We ran r2SCAN+rVV10 on the reaction Si-O + NH3 → Si-NH2 + H-O of one molecule with one Si-O bond in normal-density SiO2 continuous random network generated by bond switching (at one 1.64 Å bond picked for a low product, with the attacked Si bonded to 4 O, and the leaving O to 2 Si at an angle of 143° to the bond, at the transition state) (remark: the glass is a bond-switching model) and found that its Bader effective charge of the Si being attacked is 3.20 e, its leaving O Bader charge is -1.56 e, its atoms-in-molecules (AIM) net charge of the molecule's nitrogen is -1.51 e and its QTAIM charge of the transferred H atom is 0.56 e. We ran r2SCAN+rVV10 on the reaction Si-N + CH3OH → Si-OCH3 + H-N of one molecule with one Si-N bond in non-crystalline SiCN hydrogenated to 39 at.% H (cell formula Si36N22C28H54) (at one 1.72 Å bond picked as typical, with the attacked Si bonded to 2 N and 2 C, and the leaving N to 3 Si at angles of 113° and 121° to the bond, with the molecule beside it, before it reacts) (remark: the glass is a bond-switching model) and found that its Bader effective charge of the Si being attacked is 2.95 e, its leaving N Bader charge is -2.33 e, its atoms-in-molecules (AIM) net charge of the molecule's oxygen is -1.18 e and its QTAIM charge of the transferred H atom is 0.60 e.